Calculated properties

## cubic palladium monotelluride [Fm$\bar{3}$m, no. 225], +1.5% (001) biaxial strain, out-of-plane dimension fixed
PET-OMat-S (machine-learned potential) results
energy relative to the unstrained cell: 6.483 meV/atom
mean in-plane stress, positive in tension: 2.851 GPa

## trigonal Ag1 Cu4 Ir1 [P3m1, no. 156], [11$\bar{2}$0] axis strained uniaxially by +2%
GGA-PBEsol results
energy relative to the unstrained cell: 2.279 meV/atom
uniaxial stress, positive in tension: 2.896 GPa

## Cr3FeCo4 [I4/mmm], +3% biaxial strain in the (001) plane, other dimensions held
MEAM (force field) results
energy relative to the unstrained cell: 24.07 meV/atom
mean in-plane stress, positive in tension: 10.49 GPa

## orthorhombic Co1 Fe14 Mn1 [Cmmm, no. 65], [100] axis strained uniaxially by +1%
MEAM (force field) results
energy relative to the unstrained cell: 0.450 meV/atom
uniaxial stress, positive in tension: 1.206 GPa

## In3Al4AsBi6 [R3m], +0.8% uniaxial strain along [0001]
r²SCAN results
energy relative to the unstrained cell: 0.491 meV/atom
uniaxial stress, positive in tension: 0.597 GPa

## tetragonal Mo1 Pd8 [I4/mmm, no. 139], ε$_{biax}$ = -1.5% in the (001) plane
MEAM (force field) results
energy relative to the unstrained cell: 3.626 meV/atom
mean in-plane stress, positive in tension: -2.724 GPa

## trigonal ordered Ga$_{0.5}$Al$_{0.5}$P [P3m1, no. 156], ε$_{biax}$ = +1% in the (0001) plane
GFN1-xTB (tight binding) results
energy relative to the unstrained cell: 2.114 meV/atom
mean in-plane stress, positive in tension: 1.516 GPa

## Mn2Ni3 [R-3m], -3.6% biaxial strain in the (10-10) plane
PET-OMat-S (machine-learned potential) results
energy relative to the unstrained cell: 35.95 meV/atom
mean in-plane stress, positive in tension: -15.87 GPa

## orthorhombic Ca3 N1 P2 Y1 [Immm, no. 71], uniaxial strain ∥ [001]: +1.5%, transverse dimensions constant
PET-OMat-S+D3(BJ) (machine-learned potential) results
energy relative to the unstrained cell: 2.127 meV/atom
uniaxial stress, positive in tension: 2.080 GPa

## monoclinic Fe4 Mn1 [C2/m, no. 12], ε$_{biax}$ = +1.2% in the (001) plane
MACE-MPA-0 (machine-learned potential) results
energy relative to the unstrained cell: 3.089 meV/atom
mean in-plane stress, positive in tension: 3.574 GPa

## tetragonal Nb6 Ta1 [I4/mmm, no. 139], ε$_{biax}$ = +2.4% in the (001) plane
MACE-MPA-0 (machine-learned potential) results
energy relative to the unstrained cell: 13.04 meV/atom
mean in-plane stress, positive in tension: 4.429 GPa

## Sr2Au10AlGa [P-4m2], -1% uniaxial strain along [001]
PET-OMat-S (machine-learned potential) results
energy relative to the unstrained cell: 0.727 meV/atom
uniaxial stress, positive in tension: -1.154 GPa

## orthorhombic Cd1 Cu2 Si1 Te4 [Ama2, no. 40], shear strain of +6.75% between the [100] and [010] directions
PET-OMat-S (machine-learned potential) results
energy relative to the unstrained cell: 5.610 meV/atom
shear stress: 0.907 GPa

## NiAs-type niobium(II) sulfide, [11$\bar{2}$0] axis strained uniaxially by -0.75%
MACE-MPA-0 (machine-learned potential) results
energy relative to the unstrained cell: 0.414 meV/atom
uniaxial stress, positive in tension: -1.129 GPa

## monoclinic Bi2 Sb2 Se1 Te5 [Cm, no. 8], shear strain of +1.5% between the [100] and [010] directions
r2SCAN+D3(BJ) results
energy relative to the unstrained cell: 0.635 meV/atom
shear stress: 0.415 GPa

## tetragonal Cu2 Ge1 V1 [I4/mmm, no. 139], [110] axis strained uniaxially by +2%
SevenNet-0 (machine-learned potential) results
energy relative to the unstrained cell: 2.973 meV/atom
uniaxial stress, positive in tension: 3.478 GPa

## tetragonal Pb4 Se3 Sn1 Te2 [I4mm, no. 107], ε$_{biax}$ = +2% in the (001) plane
GGA-PBEsol results
energy relative to the unstrained cell: 9.468 meV/atom
mean in-plane stress, positive in tension: 2.409 GPa

## rhombohedral ordered HgSe$_{0.8}$Te$_{0.2}$ [R3m, no. 160], +3% (0001) biaxial strain, out-of-plane dimension fixed
SOGGA11 results
energy relative to the unstrained cell: 12.12 meV/atom
mean in-plane stress, positive in tension: 1.925 GPa

## TiVN2 [R-3m], +2.4% uniaxial strain along [11-20]
PET-OMAD-S (machine-learned potential) results
energy relative to the unstrained cell: 5.102 meV/atom
uniaxial stress, positive in tension: 7.591 GPa

## monoclinic ruthenium tetraoxide [C2/c, no. 15], ε$_{biax}$ = +1% in the (001) plane
rev-vdW-DF2 results
energy relative to the unstrained cell: -0.100 meV/atom
mean in-plane stress, positive in tension: 0.243 GPa

## orthorhombic Cr1 Fe1 Ir2 [Pmmm, no. 47], +3% (001) biaxial strain, out-of-plane dimension fixed
MACE-MPA-0 (machine-learned potential) results
energy relative to the unstrained cell: 41.12 meV/atom
mean in-plane stress, positive in tension: 14.79 GPa

## orthorhombic plumbic oxide [Pnma, no. 62], ε$_{biax}$ = -0.75% in the (010) plane
r²SCAN results
energy relative to the unstrained cell: 1.062 meV/atom
mean in-plane stress, positive in tension: -1.416 GPa

## orthorhombic ordered TiI₂.₅Br₀.₅ [Amm2], ε_biax = +2% in the (001) plane
r2SCAN+D3(BJ) results
energy relative to the unstrained cell: 3.301 meV/atom
mean in-plane stress, positive in tension: 0.813 GPa

## hexagonal Cr1 Fe3 Nb2 [P6$_{3}$/mmc, no. 194], [0001] axis strained uniaxially by +2.4%
PET-OMat-S (machine-learned potential) results
energy relative to the unstrained cell: 4.258 meV/atom
uniaxial stress, positive in tension: 4.097 GPa

## ε-Cu$_{3}$Sn [Pmmn, no. 59], [010] axis strained uniaxially by -2.4%
PET-OMAD-S (machine-learned potential) results
energy relative to the unstrained cell: 2.998 meV/atom
uniaxial stress, positive in tension: -3.084 GPa

## SrAuAs [P-6m2], -1.2% biaxial strain in the (0001) plane
PET-OMAD-S (machine-learned potential) results
energy relative to the unstrained cell: 4.098 meV/atom
mean in-plane stress, positive in tension: -2.291 GPa

## monoclinic Co2 Ni1 Ru1 [Cm, no. 8], ε$_{biax}$ = +1.5% in the (010) plane
PET-OMat-S (machine-learned potential) results
energy relative to the unstrained cell: 5.542 meV/atom
mean in-plane stress, positive in tension: 5.054 GPa

## Pb3MgSe4 [R-3m], +0.75% uniaxial strain along [1-100]
GFN1-xTB (tight binding) results
energy relative to the unstrained cell: 0.254 meV/atom
uniaxial stress, positive in tension: 0.434 GPa

## trigonal Mo1 N2 Ta3 [P3m1, no. 156], +3% (0001) biaxial strain, out-of-plane dimension fixed
PET-MAD-S 1.6 (machine-learned potential) results
energy relative to the unstrained cell: 37.11 meV/atom
mean in-plane stress, positive in tension: 14.04 GPa

## orthorhombic Al3 Hf4 Ti1 [Fmmm, no. 69], ε$_{biax}$ = +3% in the (001) plane
CHGNet 0.3.0 (machine-learned potential) results
energy relative to the unstrained cell: 11.02 meV/atom
mean in-plane stress, positive in tension: 3.028 GPa

## trigonal Ag1 F6 Ga1 Sn1 [P3, no. 143], +1.5% (0001) biaxial strain, out-of-plane dimension fixed
r2SCAN+rVV10 results
energy relative to the unstrained cell: 1.496 meV/atom
mean in-plane stress, positive in tension: 1.917 GPa

## monoclinic Cd1 Hg1 Te4 Zn2 [Cm, no. 8], ε$_{biax}$ = +0.5% in the (001) plane
r²SCAN results
energy relative to the unstrained cell: 0.327 meV/atom
mean in-plane stress, positive in tension: 0.327 GPa